DFT results

formula, space group, functional, remark, mixing energy relative to ZnTe and PbTe in the F-43m structure [meV per atom]
ZnPb3Te4 (zinc lead telluride), P-43m, DFT-HSE06, doubtful: the cell and its end members may not have kept one structure, 51.32